Crystal, Case, Method, Remark, Result
non-crystalline InGaZnO4 formed by cooling at 3 kelvin per picosecond, "O atom (bonded to 1 In and 3 Zn at 1.91 to 2.16 Å), pristine structure from quench run 4", DFT-r2SCAN, such values missed their lab check; a learned potential made the glass, electric quadrupole coupling constant C_Q of the O-17 nucleus 1.78 MHz; electric-field-gradient (EFG) asymmetry η 0.63
reaction BC* → B* + C* on Al-terminated θ-CuAl2(001), -, harmonic transition-state theory on optB88-vdW//rev-vdW-DF2, "the same calculation in rev-vdW-DF2 missed its lab check on barriers; the saddle has no imaginary mode on a rigid slab; the barrier may be too low, as DFT didn't follow the whole path", "log10(k1/s⁻¹), forward step, T = 200 °C -6.2; log10(k1/s⁻¹), forward step, T = 300 °C -2.8; log10(k1/s⁻¹), forward step, T = 400 °C -0.5; base-10 logarithm of the per-site reverse rate constant in s⁻¹ at 300 °C and unit coverages 2.2"
short-circuited W(110)/Hf0.5Zr0.5O2(001)/W(110) capacitor with a polar Pca2_1 film, "MFM stack with abrupt interfaces, single-domain ordered-alloy FE of 6 cation layers, BCC tungsten strained to the FE lattice, P counted from nonpolar cubic fluorite", PBEsol on r²SCAN+rVV10 geometries, the same calculation in HSE06 missed its lab check; the film is so thin that its interfaces distort its middle, conduction-band offset from the electrode Fermi level (P away from the interface) 1.34 eV; Schottky barrier for electrons ΦBn (P toward the contact) 1.56 eV; depth of the valence-band maximum below the electrode Fermi level (P away from the interface) 2.74 eV; EF − EV at the interface that the polarisation points towards 2.52 eV
Ruddlesden-Popper-type Sr4Ti3O10, "(001) film at -1% biaxial strain, space group Cmce", r²SCAN+rVV10, not checked against measurements, fraction of O character at the top of the valence band 0.97; fractional contribution of titanium to the conduction band edge 0.95